First-principles data

At the PBE0-D4//rev-vdW-DF2 level, solid Ga(Me)3 (molecular crystal, space group C2/c, 8 formula units per primitive cell) (remark: the same calculation in rev-vdW-DF2 missed its lab check on differences between like compounds; melting and decomposition are ignored; this method overstates metal-organics' vapor pressures, on average over tenfold; a very soft mode may overstate the entropy and pressure) shows a log10 VP (Pa, -125 °C) of -4.2, a log10 VP (Pa, -75 °C) of 0.5, a log10 VP (Pa, -25 °C) of 3.3, a log10 VP (Pa, 25 °C) of 5.1 and a sublimation temperature at 1 Torr vapor pressure of 225 K.
At the PBE0-D4//rev-vdW-DF2 level, solid Ru(C5H5)(CO)2Cl (molecular crystal, space group P21/c, 4 formula units per primitive cell) (remark: the same calculation in rev-vdW-DF2 missed its lab check on differences between like compounds; melting and decomposition are ignored; this method overstates metal-organics' vapor pressures, on average over tenfold) shows a log10 VP (Pa, 25 °C) of -0.5, a log10 VP (Pa, 50 °C) of 0.8, a log10 VP (Pa, 100 °C) of 2.7, a log10 VP (Pa, 150 °C) of 4.2 and a sublimation temperature at 1 Torr vapor pressure of 356 K.
According to PBE0-D4//rev-vdW-DF2, solid Ir4F20 (molecular crystal, space group P21/c, 2 formula units per primitive cell, hypothetical packing copied from the Rh analogue) (remark: the same calculation in rev-vdW-DF2 missed its lab check on differences between like compounds; melting and decomposition are ignored; the crystal's vibrations may need more k-points) has a log10 VP (Pa, 25 °C) of 0.4, a log10 VP (Pa, 50 °C) of 1.8, a log10 VP (Pa, 100 °C) of 4.0, a log10 VP (Pa, 150 °C) of 5.7 and a sublimation temperature at 1 Torr vapor pressure of 330 K.
According to rev-vdW-DF2, solid Ga2(C2H7N2)2H4 (C2H7N2 has SMILES CN(C)[NH-]) (molecular crystal, space group Cc, 2 formula units per primitive cell) (remark: this method missed its lab check on differences between like compounds; melting and decomposition are ignored; this method overstates metal-organics' vapor pressures, on average over tenfold; this functional's sublimation energies depend on the pseudopotentials) has a log10 VP (Pa, 25 °C) of -0.1, a log10 VP (Pa, 75 °C) of 2.2, a log10 VP (Pa, 125 °C) of 3.9 and a sublimation temperature at 1 Torr vapor pressure of 346 K.
According to PBE0-D4//rev-vdW-DF2, solid CH3BCl5NSi (SMILES CN(B(Cl)Cl)[Si](Cl)(Cl)Cl) (molecular crystal, space group P21/m, 2 formula units per primitive cell) (remark: the same calculation in rev-vdW-DF2 missed its lab check on differences between like compounds; melting and decomposition are ignored) has a log10 VP (Pa, 0 °C) of 1.1, a log10 VP (Pa, 25 °C) of 2.3, a log10 VP (Pa, 50 °C) of 3.3, a log10 VP (Pa, 100 °C) of 4.9 and a sublimation temperature at 1 Torr vapor pressure of 295 K.
At the PBE0-D4//rev-vdW-DF2 level, the Sn(C14H22N2) crystal (molecular crystal, space group Cmcm, 2 formula units per primitive cell) (remark: the same calculation in rev-vdW-DF2 missed its lab check on differences between like compounds; melting and decomposition are ignored; this method overstates metal-organics' vapor pressures, on average over tenfold) shows a log10 VP (Pa, 25 °C) of -4.4, a log10 VP (Pa, 100 °C) of -0.4, a log10 VP (Pa, 150 °C) of 1.4, a log10 VP (Pa, 200 °C) of 2.9 and a sublimation temperature at 1 Torr vapor pressure of 445 K.
According to PBE0-D4//rev-vdW-DF2, solid In(C9H19N)(C3HF6O)3 (C9H19N has SMILES CC1(C)CCCC(C)(C)N1, C3HF6O has SMILES [O-]C(C(F)(F)F)C(F)(F)F) (molecular crystal, space group P21/c, 4 formula units per primitive cell) (remark: the same calculation in rev-vdW-DF2 missed its lab check on differences between like compounds; melting and decomposition are ignored; this method overstates metal-organics' vapor pressures, on average over tenfold; a very soft mode may overstate the entropy and pressure) has a log10 VP (Pa, 25 °C) of 0.1, a log10 VP (Pa, 75 °C) of 2.9, a log10 VP (Pa, 125 °C) of 5.0, a log10 VP (Pa, 175 °C) of 6.6 and a sublimation temperature at 1 Torr vapor pressure of 333 K.
According to rev-vdW-DF2, solid Si3NH9 (SMILES [SiH3]N([SiH3])[SiH3]) (molecular crystal, space group P-1, 2 formula units per primitive cell) (remark: this method missed its lab check on differences between like compounds; melting and decomposition are ignored; this functional's sublimation energies depend on the pseudopotentials) has a log10 VP (Pa, -100 °C) of -1.7, a log10 VP (Pa, -50 °C) of 2.1, a log10 VP (Pa, 0 °C) of 4.5, a log10 VP (Pa, 25 °C) of 5.3 and a sublimation temperature at 1 Torr vapor pressure of 223 K.
According to r2SCAN+rVV10//rev-vdW-DF2, solid Zn2(S2CNEt2)4 (molecular crystal, space group P21/c, 2 formula units per primitive cell) (remark: the same calculation in rev-vdW-DF2 missed its lab check on differences between like compounds; melting and decomposition are ignored) has a log10 VP (Pa, 25 °C) of -9.4, a log10 VP (Pa, 175 °C) of -0.2, a log10 VP (Pa, 225 °C) of 1.7, a log10 VP (Pa, 275 °C) of 3.2 and a sublimation temperature at 1 Torr vapor pressure of 512 K.
At the rev-vdW-DF2 level, solid Hf(C7H7)(C5H5) (C7H7 has SMILES C1=CC=C[CH-]C=C1) (molecular crystal, space group Pnma, 4 formula units per primitive cell, hypothetical packing copied from the Zr analogue) (remark: this method missed its lab check on differences between like compounds; melting and decomposition are ignored; this method overstates metal-organics' vapor pressures, on average over tenfold; a very soft mode may overstate the entropy and pressure; this functional's sublimation energies depend on the pseudopotentials) shows a log10 VP (Pa, 25 °C) of -2.9, a log10 VP (Pa, 100 °C) of 0.6, a log10 VP (Pa, 150 °C) of 2.3, a log10 VP (Pa, 200 °C) of 3.6 and a sublimation temperature at 1 Torr vapor pressure of 417 K.
At the r2SCAN+rVV10//rev-vdW-DF2 level, solid Cu(C4H2Cl6N3)2 (C4H2Cl6N3 has SMILES N=C(N=C([NH-])C(Cl)(Cl)Cl)C(Cl)(Cl)Cl) (molecular crystal, space group P-1, 1 formula unit per primitive cell) (remark: the same calculation in rev-vdW-DF2 missed its lab check on differences between like compounds; melting and decomposition are ignored; a very soft mode may overstate the entropy and pressure) shows a log10 VP (Pa, 25 °C) of -12.2, a log10 VP (Pa, 200 °C) of -0.6, a log10 VP (Pa, 250 °C) of 1.2, a log10 VP (Pa, 300 °C) of 2.8 and a sublimation temperature at 1 Torr vapor pressure of 551 K.
At the r2SCAN+rVV10//rev-vdW-DF2 level, solid Sn(tBu)2(C5H4NSe)2 (C5H4NSe has SMILES [Se-]c1ccccn1) (molecular crystal, space group C2, 1 formula unit per primitive cell) (remark: the same calculation in rev-vdW-DF2 missed its lab check on differences between like compounds; melting and decomposition are ignored) shows a log10 VP (Pa, 25 °C) of -8.7, a log10 VP (Pa, 175 °C) of -0.2, a log10 VP (Pa, 225 °C) of 1.5, a log10 VP (Pa, 275 °C) of 2.8 and a sublimation temperature at 1 Torr vapor pressure of 520 K.
According to r2SCAN+rVV10//rev-vdW-DF2, the BiBr3 crystal (molecular crystal, space group P21/c, 4 formula units per primitive cell) (remark: the same calculation in rev-vdW-DF2 missed its lab check on differences between like compounds; melting and decomposition are ignored; the crystal's bond lengths may be wrong, to judge by measurements; the molecule's bonding changes as it leaves the crystal) has a log10 VP (Pa, 25 °C) of -6.8, a log10 VP (Pa, 200 °C) of 1.2, a log10 VP (Pa, 250 °C) of 2.5, a log10 VP (Pa, 300 °C) of 3.5 and a sublimation temperature at 1 Torr vapor pressure of 509 K.
According to PBE0-D4//rev-vdW-DF2, solid ZnCl2 (framework structure, space group I-42d, 2 formula units per primitive cell) (remark: the same calculation in rev-vdW-DF2 missed its lab check on differences between like compounds; melting and decomposition are ignored) has a log10 VP (Pa, 25 °C) of -11.5, a log10 VP (Pa, 250 °C) of -0.8, a log10 VP (Pa, 300 °C) of 0.4, a log10 VP (Pa, 350 °C) of 1.5 and a sublimation temperature at 1 Torr vapor pressure of 660 K.
At the PBE0-D4//rev-vdW-DF2 level, solid Ga2(OtBu)6 (molecular crystal, space group P-1, 1 formula unit per primitive cell, hypothetical packing copied from the In analogue, an ordered model of a disordered crystal) (remark: the same calculation in rev-vdW-DF2 missed its lab check on differences between like compounds; melting and decomposition are ignored; this method overstates metal-organics' vapor pressures, on average over tenfold) shows a log10 VP (Pa, 25 °C) of -2.0, a log10 VP (Pa, 125 °C) of 3.1, a log10 VP (Pa, 175 °C) of 4.8, a log10 VP (Pa, 225 °C) of 6.1 and a sublimation temperature at 1 Torr vapor pressure of 374 K.
At the r2SCAN-D4//rev-vdW-DF2 level, solid Sn(tBu)Cl3 (molecular crystal, space group P21/m, 2 formula units per primitive cell) (remark: the same calculation in rev-vdW-DF2 missed its lab check on differences between like compounds; melting and decomposition are ignored; this method overstates metal-organics' vapor pressures, on average over tenfold) shows a log10 VP (Pa, 25 °C) of 2.4, a log10 VP (Pa, 75 °C) of 4.2, a log10 VP (Pa, 125 °C) of 5.5 and a sublimation temperature at 1 Torr vapor pressure of 292 K.